Relaxed structures from a DFT study of the ligand transfer F* + Hhfac → hfac* + HF, which hands hfac to the added Zn atom (originally bonded to 5 F) on ZnF2(110) with one added ZnF2 unit

They can include metastable forms and reference structures, such as a clean host or a free molecule. Learned potentials proposed many of the starting structures, and made any amorphous part.

A slab (C5F103HO2Zn49), relaxed in r2SCAN+rVV10 with the first 40 atoms held:
160
Lattice="13.2354 0 0 6.6177 12.4841 0 0 0 27.5" pbc="T T F"
F 0.038 0 6
F 6.654 0 6
F 6.655 3.121 6
F 13.273 3.121 6
F 6.655 6.242 6
F 13.272 6.242 6
F 6.656 9.364 6
F 13.272 9.363 6
F 4.474 1.561 6.997
F 11.092 1.561 6.997
F 4.474 4.682 6.997
F 11.091 4.682 6.997
F 4.474 7.803 6.997
F 11.091 7.803 6.997
F 11.091 10.924 6.997
F 17.709 10.924 6.997
Zn 6.56 1.561 7.133
Zn 13.178 1.561 7.133
Zn 6.56 4.682 7.133
Zn 13.178 4.682 7.133
Zn 6.56 7.803 7.133
Zn 13.178 7.803 7.133
Zn 6.56 10.924 7.133
Zn 13.178 10.924 7.133
F 2.024 1.561 7.246
F 8.642 1.561 7.245
F 8.642 4.682 7.246
F 15.259 4.682 7.246
F 8.642 7.803 7.246
F 15.259 7.803 7.245
F 8.642 10.924 7.246
F 15.259 10.924 7.246
Zn 3.267 0 7.311
Zn 9.885 0 7.311
Zn 3.267 3.121 7.311
Zn 9.884 3.121 7.311
Zn 9.884 6.242 7.311
Zn 16.502 6.242 7.311
Zn 9.884 9.363 7.311
Zn 16.502 9.363 7.311
F 13.074 6.254 8.541
F 13.074 9.353 8.542
F 6.463 3.122 8.556
F 13.079 3.126 8.557
F 6.464 6.246 8.559
F 6.466 9.362 8.561
F 13.079 12.479 8.556
F 19.701 12.483 8.56
F 10.023 0.007 9.261
F 3.405 3.117 9.261
F 10.017 3.146 9.266
F 3.381 6.246 9.265
F 10.029 6.269 9.286
F 10.027 9.337 9.293
F 16.617 9.361 9.264
F 10.018 12.456 9.265
F 1.318 1.562 10.432
F 7.937 1.563 10.43
F 14.56 4.672 10.412
F 14.558 10.928 10.417
Zn 3.306 1.554 10.538
Zn 9.926 1.569 10.547
F 7.935 4.687 10.461
Zn 13.228 6.22 10.501
F 7.941 7.804 10.488
F 14.548 7.803 10.483
Zn 13.229 9.382 10.507
F 7.938 10.919 10.461
Zn 16.545 10.929 10.549
Zn 6.616 0.011 10.557
Zn 6.616 3.124 10.555
Zn 13.233 3.11 10.564
Zn 3.308 4.676 10.553
Zn 9.923 4.704 10.597
Zn 6.616 6.246 10.557
Zn 16.546 7.802 10.555
Zn 6.619 9.363 10.563
Zn 9.925 10.899 10.601
Zn 6.619 12.481 10.564
F 5.292 1.56 10.661
F 11.914 1.56 10.67
F 5.286 4.679 10.651
F 11.924 4.675 10.669
F 5.287 7.808 10.653
Zn 9.931 7.804 10.664
F 11.948 7.804 10.738
F 11.921 10.926 10.671
F 18.525 10.927 10.66
F 3.207 0.025 11.836
F 9.842 3.1 11.842
F 16.44 12.475 11.847
F 3.204 3.125 11.853
F 9.878 6.228 11.911
F 16.46 6.24 11.857
F 9.862 9.381 11.938
F 16.457 9.365 11.853
F 13.473 6.146 12.509
F 6.664 6.236 12.55
F 13.452 9.441 12.526
F 0.12 0.018 12.564
F 6.785 0.015 12.557
F 6.717 3.103 12.551
F 13.412 3.111 12.575
F 6.698 9.383 12.56
Zn 13.394 7.786 13.614
Zn 3.358 0.03 13.789
Zn 3.31 3.133 13.805
Zn 9.97 3.1 13.804
F 11.257 4.647 13.792
Zn 3.395 6.238 13.802
F 11.316 7.753 13.765
Zn 16.62 9.371 13.799
F 11.252 10.991 13.767
Zn 16.55 12.472 13.799
F 11.204 1.54 13.88
F 4.585 1.583 13.902
F 8.725 4.643 13.938
F 4.574 4.657 13.914
F 4.592 7.808 13.942
F 17.808 10.944 13.917
Zn 6.662 1.554 13.99
Zn 13.272 1.576 14.007
Zn 6.672 4.671 13.965
Zn 13.276 4.684 13.988
Zn 9.963 6.211 13.953
Zn 6.698 7.805 13.979
F 8.735 7.767 13.956
F 15.375 7.802 14.05
Zn 9.923 9.402 13.962
Zn 6.675 10.948 13.994
Zn 13.258 10.935 13.977
F 8.736 1.524 14.094
F 2.122 1.591 14.135
F 15.338 10.875 14.137
F 8.729 11.024 14.056
F 15.349 4.731 14.154
F 13.177 0.022 15.142
F 6.603 3.114 15.122
F 6.588 6.231 15.108
F 13.152 6.404 15.076
F 13.147 9.203 15.083
F 6.612 9.373 15.113
F 13.213 12.46 15.139
F 13.193 3.161 15.158
F 10.401 9.211 15.818
O 10.526 6.293 16.037
Zn 11.815 7.94 15.975
F 10.044 3.35 16.071
F 8.43 4.711 16.646
C 9.633 4.299 16.992
C 10.634 5.468 17.005
O 12.638 7.585 17.685
C 11.518 5.504 18.069
F 9.559 3.661 18.152
C 12.451 6.522 18.316
H 11.473 4.694 18.778
F 14.653 6.179 19.058
C 13.406 6.357 19.516
F 13.094 5.308 20.286
F 13.389 7.453 20.275
